Calculated properties

trigonal BaSr2MgSi2O8 (No. 164), point defect V_O, most favourable growth environment for this defect, position 6i, (x, y, z) = (0.18, 0.82, 0.68); r2SCAN with HSE06 band edges (remark: further charges may be stable); formation energy with Fermi level in mid gap 1.18 eV
orthorhombic CaZnO2(010) surface (No. 33), outermost layer O, subsurface CaZn, O and CaZnO; DFT-r2SCAN; surface energy 0.98 J/m2
orthorhombic strontium thioaluminate (No. 70), point defect F_S, Wyckoff site 32h, x = 0.01, y = 0.35, z = 0.5; r2SCAN with HSE06 band edges; transition level above valence band (+1/-1) 3.44 eV; transition level below conduction band (+1/-1) 1.37 eV
rhombohedral La2GeI2 (No. 166), point defect Zr_La, under the most favorable growth conditions for the defect; r2SCAN+rVV10 with HSE06 band edges; formation energy with Fermi level at valence band top (charge +1) 0.37 eV; formation energy with Fermi level at valence band top (charge 0) 1.06 eV
monoclinic ordered Ga0.25Al0.75N (No. 8), point defect N_Al, on the 2a site, fractional coordinates 0.5, 0, 0.5; r2SCAN with HSE06 band edges (remark: further charges may be stable); zero phonon line (electron capture at charge +1) 2.62 eV; relaxation energy (electron capture at charge +1) 0.82 eV; mean phonon energy (electron capture at charge +1) 63 meV; lower bound on the Huang Rhys factor (electron capture at charge +1) 13.1; classical barrier to nonradiative capture (electron capture at charge +1) 0.97 eV; emission peak if radiative (electron capture at charge +1) 1.79 eV
wurtzite indium phosphide, point defect In_P; r2SCAN+rVV10 with HSE06 band edges; unpaired electrons (charge +2) 0.00; unpaired electrons (charge +1) 1; unpaired electrons (charge 0) 0.00; unpaired electrons (charge -1) 1; unpaired electrons (charge -2) 0.00
orthorhombic strontium hafnate(001) surface (No. 62), outermost layer 2 O, subsurface O, from the bulk band edges; DFT-r2SCAN; ionization energy 6.40 eV
orthorhombic hafnium oxide (No. 29), (Al_Hf–La_Hf) defect complex; DFT-r2SCAN (remark: the host may rearrange around Al_Hf–La_Hf(+1); the host may rearrange around La_Hf(+1)); binding energy (positive if they attract) (Al_Hf(0) + La_Hf(+1) → Al_Hf–La_Hf(+1)) 0.99 eV
orthorhombic Tl2MnF5·H2O(010) surface (No. 63), outermost layer 2 F, subsurface 2 Tl; r2SCAN+U+rVV10; surface energy 0.37 J/m2
tetragonal MgInAlTe4 (No. 82), point defect Sc_Mg, under the most favorable growth conditions for the defect; r2SCAN+rVV10 with HSE06 band edges; formation energy with Fermi level in mid gap 1.03 eV
tetragonal SrMgZnGe2(103) surface (No. 119), outermost layer Zn, subsurface Ge; DFT-r2SCAN; work function 3.79 eV
orthorhombic La3In5(001) surface (No. 63), outermost layer half a plane of In, subsurface 2 La; DFT-r2SCAN; work function 3.05 eV
triclinic PtB2S4O16(100) surface (No. 2), outermost layer O, subsurface SO2; r2SCAN+rVV10; cleavage energy 14.6 meV/Å²; tensile surface stress averaged over directions 0.1 N/m
tetragonal Ba2ZnN2 (No. 139), point defect Al_Zn; DFT-HSE06; transition level above valence band (+1/0) 0.99 eV; transition level below conduction band (+1/0) 0.28 eV
C12H24Br2FeN24O6 (P-1), (1-10) surface, ending in H (out of 3 H) over BrO, 2 H (out of 3 H) and H, from the bulk band edges; r2SCAN+rVV10; electron affinity 4.35 eV
ScGeSbO6 (P42nm), Ge on Sb's site; r2SCAN with HSE06 band edges (remark: further charges may be stable); transition level above valence band (0/-1) 0.97 eV; transition level below conduction band (0/-1) 2.82 eV